Within DD-RSH-CAM, ScSb3Se3Te3 in Cm is found to have a calculated widest gap near the Fermi level of 0.633 eV and a calculated gap between filled and empty levels of 0.633 eV.

The point defect Co_Pt in PtN2O2 in R-3m (on 1 of 7 sublattice sites) was studied in HSE (remark: doubtful: the run may have ended in a false, metastable or unconverged electronic or spin state), where its calculated widest gap near the Fermi level equals 1.502 eV, its calculated gap between filled and empty levels equals 1.053 eV, its net spin moment of the cell equals 1 μB and its largest spin moment on one atom equals 1.831 μB.

Within HSE, the point defect Se_S (site 1 of 3) in La3CrAlS7 in P63 (on 1 of 14 sublattice sites) (remark: doubtful) is found to have a calculated widest gap near the Fermi level of 1.775 eV.

ordered ZnSe0.125Te0.875 in Cm was studied in LDA, where its calculated widest gap near the Fermi level equals 0.887 eV and its calculated gap between filled and empty levels equals 0.887 eV.

Within DD-PBE0, the point defect P_Te in FrRb3Te2 in P-4m2 (on 1 of 8 sublattice sites) is found to have a calculated widest gap near the Fermi level of 2.472 eV, a calculated gap between filled and empty levels of 2.472 eV and a net spin moment of the cell of 1 μB.

Within r2SCAN+rVV10, the point defect Ge_C in SiC2N4 in Pn-3m (on 1 of 16 sublattice sites) is found to have a calculated widest gap near the Fermi level of 2.989 eV and a calculated gap between filled and empty levels of 2.989 eV.

The point defect In_Sn in BeAg2SnS4 in I-4 (on 1 of 4 sublattice sites) was studied in HSE, where its calculated widest gap near the Fermi level equals 2.043 eV and its calculated gap between filled and empty levels equals 0.000 eV.

Within HSE, the point defect Ga_Cd (next to 1 Se and 3 Te) in Cd3ZnSeTe3 in Pmm2 (on 1 of 12 sublattice sites) (remark: doubtful: the moment doesn't fit the electron count, so bands are partly filled on this k-mesh) is found to have a calculated widest gap near the Fermi level of 1.076 eV, a calculated gap between filled and empty levels of 0.000 eV, a net spin moment of the cell of 0.750 μB and a largest spin moment on one atom of 0.176 μB.

The point defect S_F in K4H3F in Pm-3m (on 1 of 4 sublattice sites) was studied in WC, where its calculated widest gap near the Fermi level equals 3.155 eV and its calculated gap between filled and empty levels equals 0.000 eV.

Within SCAN+rVV10, the point defect Pb_Al in Y2InAlN4 in Pm (on 1 of 4 sublattice sites) is found to have a calculated widest gap near the Fermi level of 0.647 eV and a calculated gap between filled and empty levels of 0.000 eV.

Within r²SCAN, the point defect S_O in CsRbSn2O3 in R-3m (on 1 of 12 sublattice sites) is found to have a calculated widest gap near the Fermi level of 1.285 eV and a calculated gap between filled and empty levels of 1.285 eV.

Within HSE, F substituting for O (site 1 of 4) in K2ZnSi2O6 in C2221 (1 in 24) is found to have a calculated widest gap near the Fermi level of 5.331 eV and a calculated gap between filled and empty levels of 0.000 eV.